Computed values

Within r²SCAN+rVV10, the lithium nickel phosphide LiNi2P2 (I4/mmm) (+4.5% biaxial strain parallel to (001), zero out-of-plane strain) is found to have a theoretical energy band gap of 0.0 eV. Within PBEsol, K4IClBr2 (I-4) is found to have an elastic modulus C11 of 11.02 GPa, an elastic modulus C12 of 9.83 GPa, an elastic modulus C13 of 9.53 GPa, an elastic modulus C33 of 8.75 GPa and an elastic modulus C44 of 1.97 GPa. Within PBEsol, full-Heusler Co2MnGa (uniaxially strained by +3% along [111]) is found to have a DOS near EF (about ±0.2 eV) of 0.580 states/eV per atom, a ⟨vF⟩ of 1.890 10⁵ m/s, a spin polarization around the Fermi energy of 72.49 %, a maximum spin magnetic moment on a single atom of 2.670 μB, a strain energy Es of 11.07 meV atom⁻¹ and a uniaxial stress σ (positive in tension) of 10.13 GPa. Experiment gives unstrained Co2MnGa (L21, Fm-3m) an ordered moment of 3 μB (for Mn). Within HSE06, SrCaSn4Se6 (C2/m) (remark: doubtful: the cells may differ in a second way, such as a distortion that only some of them made, so their differences needn't come from the stated change) is found to have a theoretical energy band gap of 1.0 eV.